[r2SCAN] LiNaTa2O6 [R3]: orientationally averaged effective hole mass (harmonic average) = 2.726 m0
[WC] ZrNi4Sn [F-43m, cubic]: mean density of states in a window of roughly ±0.2 eV centred on EF = 0.950 states/eV per atom
[PBE0] ScB5N6 [P-62m]: computed minimum direct band gap = 4.572 eV
[PBEsol] hcp Rh [P63/mmc, hexagonal] (remark: without LO-TO splitting): maximum zone-center phonon frequency (no LO-TO splitting) = 255 cm⁻¹